## amorphous Ga-Zn mixed oxide with a molar Ga-to-Zn ratio of 1:2, Zn atom (bonded to 4 O; 3.59 Å from the defect) at an O vacancy (charge 0; the missing O was bonded to 1 Ga and 3 Zn; nearest metals Zn at 1.4 Å, Ga at 1.7 Å, Zn at 1.9 Å, Zn at 2.4 Å and Zn at 3.4 Å)
HSE06 on r2SCAN geometries results
remark: such values missed their lab check; a learned potential made the glass
quadrupole coupling C_Q of ⁶⁷Zn: 22.8 MHz

## the gas-phase protolysis Hf(CH3O)4 + N2H4 → Hf(NH2NH)(CH3O)3 + CH3OH
ωB97M-V//ωB97X-D3(BJ) results
remark: this method missed its lab check on activation energies; the saddle lies below the separated products
activation enthalpy at 298 K (from separated reactants, singlet path): 0.8 kJ/mol

## AlSb (F-43m), Pt on Al's site
r2SCAN+rVV10 results
distance from the Pt atom to its nearest neighbour, Sb (charge +1): 2.58 Å
displacement of the Pt atom from the lattice site (charge +1): 0.18 Å
distance from the Pt atom to its nearest neighbour, Sb (charge -2): 2.58 Å
displacement of the Pt atom from the lattice site (charge -2): 0.06 Å

## the aqueous oxidation of the Ge-Ge bond of GeH2(OH)-GeH3 (a cluster model of germanium) by H2O2 with HCl, 3 further explicit waters, etchant at 1 mol/L, its parts already together, multistep oxidation
ωB97M-V/SMD//B3LYP-D4 results
remark: this method missed its lab check; no saddle was found, so a constrained structure stands in for it
Gibbs energy of the first transition state relative to the separated reactants (Ge-O forms, 25 °C): 21.4 kJ/mol

## low-cristobalite SiO2(101) (single-silanol coverage: 4.9 nm⁻²), band of the antisymmetric N-C stretch of CH3 bonded to N (mixed with the rock of CH3 bonded to N; the higher in wavenumber of 2 such; one mode per cell) at the reacting site after the step O-SiMe3* + ZrCp(NMe2)3 → O-Zr(C5H5)(NMe2)2* + SiMe3(NMe2) (earlier: SiMe3(NMe2) binds at O-H and loses NMe2 as HNMe2), 1.6 nm² surface cell
rev-vdW-DF2 results
remark: such values missed their lab check in r2SCAN+rVV10; the product may have lower forms
harmonic wavenumber: 1153 cm-1

## Ru (P63/mmc), cleavage through a sheet of interstitial H in the (0001) plane, 7.9 H per nm² or 1 per 2 primitive cells of the plane, neutral cell, cut between atomic planes 2.13 Å apart
DFT (r2SCAN) results
remark: not checked against measurements
relaxed work of separation (both faces together): 4.49 J/m²

## polar Pca2₁ HfO2 with cation-site fractions of 3.12% Y and 3.12% P, zero stress, single Hf30YPO64 SQS, single domain, axis 1 ∥ long axis, axis 3 ∥ P (fluorite reference)
hybrid DFT (HSE06) results
remark: not checked against measurements
elastic constant C11: 327 GPa
elastic constant C22: 379 GPa
elastic constant C33: 376 GPa
elastic constant C23: 132 GPa
elastic constant C13: 100 GPa
elastic constant C12: 124 GPa

## first transition state in the aqueous cleavage of the Si-N bond of Si(OSiH3)2(NH2)-NHSiH3 (a cluster model of silicon oxynitride) by two HF, 3 further explicit waters, etchant at 1 mol/L, its parts already together, associative path; at this point: Si-F forms and H transfer
ωB97M-V/SMD//B3LYP-D4 results
Si-N Wiberg bond order (bond to the leaving group): 0.83
intrinsic atomic orbital charge on the central Si: 1.85 e
intrinsic atomic orbital charge on the leaving N: -1.18 e
Si-F Wiberg bond order (forming bond): 0.18

## Ni(C2H4)Cl(ads) → NiCl(ads) + C2H4(ads) on Ni2Al3(10-11) with Al termination
rev-vdW-DF2 results
remark: the barrier may be too low, as DFT didn't follow the whole path
Ni-C distance in the transition state (breaking bond): 3.53 Å
magnitude of the transition state's imaginary frequency (rigid slab): 47 cm-1
net Bader charge on the adsorbate in the transition state: -3.56 e
zero-point correction to the forward barrier: -0.01 eV

## a-In–Ga–Zn–O with cation ratio In:Ga:Zn = 3:2:1, In atom (bonded to 6 O; 2.92 Å from the defect) at interstitial H (charge -1; as H on metal; nearest metals Ga at 1.7 Å, In at 2.1 Å, In at 2.1 Å, In at 2.9 Å and Ga at 3.2 Å)
LAK on r2SCAN geometries results
remark: such values missed their lab check, which had only other elements; a learned potential made the glass; usually not the lowest form at this charge
quadrupole coupling C_Q of ¹¹⁵In: 142 MHz

## single Si adatom on clean RuAl(110)
rev-vdW-DF2 results
distance to the nearest Ru atom (at the easiest hop's saddle): 2.24 Å
height above the clean surface's outermost atom (at the easiest hop's saddle): 1.96 Å
Bader charge (at the easiest hop's saddle): 0.24 e
magnitude of its Hirshfeld spin moment (at the easiest hop's saddle): 0.00 μB

## a-In–Ga–Zn–O with cation ratio In:Ga:Zn = 2:3:1, O atom (neighbours Ga at 1.89 Å (which has 4 O), Ga at 1.97 Å (4 O), In at 2.20 Å (5 O); 1.97 Å from the defect) at an O vacancy (charge +2; the missing O was bonded to 1 In and 2 Ga; nearest metals Ga at 2.0 Å, In at 2.0 Å, Ga at 3.0 Å, Ga at 3.1 Å and Ga at 3.5 Å), broadening width 1 eV, energies corrected to reproduce the experimental peak in ZnO
r2SCAN with a full core hole results
remark: not checked against measurements; a learned potential made the glass
peak cross-section of the O K-edge absorption (1st of 4 peaks): 1.22 Mb
peak cross-section of the O K-edge absorption (2nd of 4 peaks): 0.70 Mb
peak cross-section of the O K-edge absorption (3rd of 4 peaks): 0.56 Mb
peak cross-section of the O K-edge absorption (4th of 4 peaks): 0.47 Mb

## pristine AlN(10-10), ordered monolayer of the carboxylic acid C3H6O2 (R-COOH → RCOO* + H*, R = ethyl, H* on a surface anion), grafting density 4.32 molecules/nm², 2 per simulation cell
BEEF-vdW on rev-vdW-DF2 geometries results
remark: this kind of calculation missed its lab check; such changes were mostly too negative
change in work function on coating (the step in the vacuum level, with no band bending): -0.76 eV

## reaction SiH3N(CH3)2* → SiH2N(CH3)2* + H* on Si-terminated PtSi(011) (axes b < a < c) precovered with 3.8 PF3 per nm², supercell area of 1.58 nm²
optB88-vdW//rev-vdW-DF2 results
remark: the same calculation in rev-vdW-DF2 missed its lab check on clean surfaces' barriers; counts from the reactant's rearranged layer; any barrier to entering the layer is left out
energy of the transition state relative to the gas-phase reactant: -0.53 eV

## zinc blende Ge0.5Si0.5, Co at the Si position, ordered structure, neutral charge state with 1 unpaired electron
HSE06 (partly with r2SCAN force constants) + T-matrix and Boltzmann transport results
remark: the same calculation in r2SCAN missed its lab check; leaves out scattering by the defect's spin or reorientation; rough, as it's largely extrapolated to long waves; rough, as its electronic state depends on the k-points; the real, disordered material conducts heat much less well
lattice thermal conductivity at 300 K (1e21 defects/cm³): 9.55 W/(m K)

## gas-phase abstraction Mo((CH3)3CN)2Cl2 + OH → Mo(CH3C(CH2)(CH3)N)((CH3)3CN)Cl2 + H2O
transition-state theory with Eckart tunneling on r2SCAN-D4//ωB97X-D3(BJ) results
remark: not checked against measurements
log10 of the rate constant in cm³ molecule⁻¹ s⁻¹ (100 °C, high-pressure limit): -9.5
log10 of the rate constant in cm³ molecule⁻¹ s⁻¹ (200 °C, high-pressure limit): -10.0
log10 of the rate constant in cm³ molecule⁻¹ s⁻¹ (300 °C, high-pressure limit): -10.4
log10 of the rate constant in cm³ molecule⁻¹ s⁻¹ (400 °C, high-pressure limit): -10.8

## wurtzite AlN(0001) thin film sandwiched between CoAl(110) electrodes under short-circuit conditions, 8 cation planes thick, CsCl-type CoAl strained to fit the film, abrupt single-domain model, polarized from bottom to top, with one N vacancy in the outermost layer at the top interface, one per 42 Å², neutral cell, planes counted from the interface that the polarization points away from
r2SCAN+rVV10 results
remark: not checked against measurements
density of states at the Fermi level in cation plane 1: 0.0065 per eV per cation
density of states at the Fermi level in cation plane 2: 0.00072 per eV per cation
density of states at the Fermi level in cation plane 3: 7e-05 per eV per cation
density of states at the Fermi level in cation plane 4: 1.7e-05 per eV per cation
density of states at the Fermi level in cation plane 5: 7.1e-05 per eV per cation
density of states at the Fermi level in cation plane 6: 0.00066 per eV per cation

## monoclinic zirconia (P21/c, monoclinic), complex of Si at the Zr position and Nb at the Zr position, charge +1, C1 symmetry, local vibrational mode: the highest of 2, mainly a stretch of O-Si
PBEsol at r2SCAN's lattice results
remark: its lab check passed, but had no case like this
harmonic wavenumber: 907 cm-1

## 2H-molybdenum disulfide, complex of Ta at the Mo position and Cl at the S position, 2H polytype, at the measured lattice, charge 0, atom: Cl with 2 Mo at 2.47 Å, 1 Ta at 2.50 Å and 5 S at 3.17 to 3.19 Å, part of the defect
PBEsol ΔSCF on r2SCAN geometries results
remark: such values missed their lab check, which had only other elements
core-level Cl 2p binding-energy shift (relative to Cl on S's site at charge +1): -0.41 eV

## amorphous In-Zn mixed oxide with a molar In-to-Zn ratio of 1:2, O atom (bonded to 2 In and 2 Zn; 3.45 Å from the defect) at an O vacancy (charge 0; the missing O was bonded to 1 In and 3 Zn; nearest metals Zn at 1.6 Å, In at 1.6 Å, Zn at 2.2 Å, Zn at 2.8 Å and In at 3.3 Å)
DFT (r2SCAN) results
remark: not checked against measurements; a learned potential made the glass; it may ionize in a larger cell; with the core hole its sign may differ
initial-state O 1s binding-energy shift (relative to its element's mean in the defect-free film): -0.05 eV
initial-state O 1s binding-energy shift (relative to the same atom without the defect): 0.04 eV

## 2H-WSe2 (P63/mmc), Ta on W's site next to interstitial H, 2H polytype, at the measured lattice, charge 0, C2v symmetry, local vibrational mode: the highest of 3
DFT (r2SCAN) results
harmonic wavenumber: 1409 cm-1
harmonic wavenumber (D in place of the defect's H): 998 cm-1

## bare GaAs(110), Ga atom (bonded to 3 C, and to As of the surface) of intact adsorbed GaMe3, coverage 0.74 per nm²
r2SCAN ΔSCF on r2SCAN+rVV10 geometries results
remark: not checked against measurements; at best metastable, as a reacted form is lower
core-level Ga 2p3/2 binding-energy shift (relative to Ga bonded to 3 C in gaseous GaMe3): -2.14 eV
initial-state part of the Ga 2p3/2 shift (relative to Ga bonded to 3 C in gaseous GaMe3): 0.00 eV
final-state (screening) part of the Ga 2p3/2 shift (relative to Ga bonded to 3 C in gaseous GaMe3): -2.14 eV

## a-In–Ga–Zn–O with cation ratio In:Ga:Zn = 1:1:2, O atom (bonded to 1 In, 1 Ga and 2 Zn; 2.76 Å from the defect) at interstitial H (charge -1; as H on metal; nearest metals Zn at 1.6 Å, In at 1.9 Å, Ga at 2.5 Å, Ga at 3.0 Å and Ga at 3.4 Å)
DFT (r2SCAN) results
remark: such values missed their lab check; a learned potential made the glass; usually not the lowest form at this charge; includes a lasting rearrangement of the glass
quadrupole coupling C_Q of ¹⁷O: -2.32 MHz
field-gradient asymmetry η: 0.87

## a-In–Ga–Zn–O with cation ratio In:Ga:Zn = 2:1:2, O atom (of a hydroxyl; neighbours Zn at 2.03 Å (which has 5 O), Zn at 2.20 Å (4 O), In at 2.28 Å (5 O); H at 0.968 Å; 0.97 Å from the defect) at interstitial H (charge +1; as a hydroxyl; nearest metals Zn at 2.5 Å, Zn at 2.6 Å, In at 2.8 Å, In at 2.8 Å and In at 3.2 Å)
DFT (r2SCAN) results
remark: not checked against measurements; a learned potential made the glass; includes a lasting rearrangement of the glass; without the cell's charged background, about 0.2 eV higher per unit of positive charge; with the core hole its sign may differ
initial-state O 1s binding-energy shift (relative to its element's mean in the defect-free film): 0.55 eV
initial-state O 1s binding-energy shift (relative to the same atom without the defect): 0.73 eV